DFT results

When triclinic Cu16ZnGa15Se16S15At [P1] is calculated with r²SCANh, the volume is 20.5 Å³/atom.